First-principles data

| crystal | symmetry | case | method | softest optical mode frequency at q = 0 (negative if unstable) [cm-1] |
|---|---|---|---|---|
| In3Ir2Ag | P4/mmm | on the lattice of Cd3Ir2Ag | DFT (r2SCAN) | 62.65 |